Computed values

With transition-state theory on optB88-vdW//r2SCAN+rVV10, we obtain for the reaction O-H* + Hf(OiPr)4 → O-Hf(OiPr)3* + iPrOH (Hf(OiPr)4 = tetraisopropoxohafnium) at a full inhibitor layer of aniline (bound by aniline + OH* → C6H6N* + H2O; 4.2 per nm²) on amorphous HfO2 with 6.7 OH/nm² (10 Pa gas pressure, 1.19 nm² cell) (remark: not checked against measurements; a surface atom is drawn up, over an unknown barrier; an unconfirmed saddle; crowded by its periodic images; one patch of a glass that a learned potential made; with estimated vibrations) a decadic logarithm of the rate coefficient in s⁻¹ for reaction out of the adsorbed state at 250 °C of -3.1.